Computed values

We ran LDA on the (11-20) surface of HgZn2S3 (space group P3m1) (5.8 Å film) and found that its surface energy σ is 0.63 J/m2.

We ran r2SCAN on the (110) surface of TaMo (space group I4/mmm) (4.8 Å film) and found that its surface energy σ is 3.31 J/m2.

We ran HSE06 on a BaSi(010) slab (space group Pnma, no. 62) (4.1 Å thick film) (remark: doubtful: it includes the strain energy of another functional's geometry) and found that its surface energy σ is 0.54 J/m2.

When an AuPtCaSr(110) slab (space group F-43m, no. 216) (5.1 Å thick film) is calculated with PBEsol, the surface energy σ is 0.57 J/m2.

When a PtCaP(110) slab (space group P213, no. 198) (8.7 Å thick film) is calculated with r2SCAN, the surface energy σ is 1.02 J/m2.

We ran r2SCAN on a RhNbSb(110) slab (space group F-43m, no. 216) (4.3 Å thick film) and found that its surface energy σ is 1.29 J/m2.

We ran PET-OMat-S (machine-learned potential) on a NiPdCo2(11-20) slab (space group P-6m2, no. 187) (6.4 Å thick film) and found that its surface energy σ is 2.00 J/m2.

We ran vdW-DF on the (11-20) surface of LaIrAl2 (space group R3m) (6.5 Å film) (remark: doubtful: it includes the strain energy of another functional's geometry) and found that its surface energy σ is 1.26 J/m2.

When a HfNi2Ge2(100) slab (space group P4/nmm, no. 129) (5.6 Å thick film) is calculated with SevenNet-0 (machine-learned potential), the surface energy σ is 1.22 J/m2.

When a Ni3PtFe3(100) slab (space group I4mm, no. 107) (6.4 Å thick film) is calculated with r2SCAN+rVV10 (remark: doubtful: it includes the strain energy of another functional's geometry), the surface energy σ is 2.60 J/m2.

When the (11-20) surface of NaZrS2 (space group R-3m) (9.1 Å film) is calculated with PET-OMat-S (machine-learned potential), the surface energy σ is 0.67 J/m2.

We ran optB88-vdW on a Mo2NbTa(110) slab (space group P4/mmm, no. 123) (6.8 Å thick film) (remark: doubtful: it includes the strain energy of another functional's geometry) and found that its surface energy σ is 2.87 J/m2.

We ran EAM (force field) on the (11-20) surface of PtPdNi2 (space group R3m) (5.3 Å film) and found that its surface energy σ is 2.16 J/m2.

We ran PET-OMAD-S (machine-learned potential) on a SnIn4Te5(100) slab (space group I4/mmm, no. 139) (6.6 Å thick film) and found that its surface energy σ is 0.42 J/m2.

When a Ga3Rh2RuSc3(10-10) slab (space group P-62m, no. 189) (18.9 Å thick film) is calculated with HSE06 (remark: doubtful: it includes the strain energy of another functional's geometry), the surface energy σ is 1.69 J/m2.

When a MnCr2V(100) slab (space group I4/mmm, no. 139) (10.0 Å thick film) is calculated with r2SCAN-L (remark: doubtful: it includes the strain energy of another functional's geometry), the surface energy σ is 3.18 J/m2.

When a GaInNAs(11-20) slab (space group P3m1, no. 156) (7.5 Å thick film) is calculated with PBEsol, the surface energy σ is 0.54 J/m2.

We ran PBEsol on an YHOS(010) slab (space group P21/m, no. 11) (3.9 Å thick film) and found that its surface energy σ is 0.63 J/m2.

We ran SevenNet-l3i5 (machine-learned potential) on a Zn5Se2Te3(100) slab (space group Imm2, no. 44) (6.3 Å thick film) and found that its surface energy σ is 0.27 J/m2.

When the (11-20) surface of Y4SeS2 (space group R-3m) (5.8 Å film) is calculated with PBEsol, the surface energy σ is 1.12 J/m2.

When the (111) surface of L12 MnPd3 (space group Pm-3m) (11.1 Å film) is calculated with LDA (remark: doubtful: it includes the strain energy of another functional's geometry), the surface energy σ is 1.94 J/m2.

When a WNb8(110) slab (space group I4/mmm, no. 139) (6.9 Å thick film) is calculated with r2SCAN+SOC (remark: doubtful: it includes the strain energy of another functional's geometry), the surface energy σ is 2.27 J/m2.

When an Al8Ru(001) slab (space group I4/mmm, no. 139) (7.8 Å thick film) is calculated with r2SCAN+SOC, the surface energy σ is 1.30 J/m2.

When a TlI3(010) slab (space group Pnma, no. 62) (15.5 Å thick film) is calculated with PBEsol, the surface energy σ is 0.07 J/m2.

When a Fe4Mn(010) slab (space group Fmmm, no. 69) (5.9 Å thick film) is calculated with PBEsol (remark: doubtful), the surface energy σ is 3.03 J/m2.

We ran r2SCAN on a Co2Fe6N(101) slab (space group I4/mmm, no. 139) (4.1 Å thick film) and found that its surface energy σ is 2.43 J/m2.

We ran HSE12s on a CuNaF3(001) slab (space group Pnma, no. 62) (10.7 Å thick film) (remark: doubtful: it includes the strain energy of another functional's geometry) and found that its surface energy σ is 0.39 J/m2.

We ran LDA on a GaInPt4Y2(10-10) slab (space group P-3m1, no. 164) (3.8 Å thick film) (remark: doubtful: it includes the strain energy of another functional's geometry) and found that its surface energy σ is 2.00 J/m2.

When a Pd4PtTa2(001) slab (space group C2/m, no. 12) (12.6 Å thick film) is calculated with HSE06 (remark: doubtful: it includes the strain energy of another functional's geometry), the surface energy σ is 2.46 J/m2.

We ran WC on a NbZr3N3(001) slab (space group Cmcm, no. 63) (9.2 Å thick film) (remark: doubtful: it includes the strain energy of another functional's geometry) and found that its surface energy σ is 1.73 J/m2.

When the (100) surface of Cs2TcBr4I2 (space group I4/mmm) (7.8 Å film) is calculated with r2SCAN, the surface energy σ is 0.12 J/m2.

When a ZnYSbO(100) slab (space group P4/nmm, no. 129) (4.0 Å thick film) is calculated with MACE-MPA-0 (machine-learned potential), the surface energy σ is 0.54 J/m2.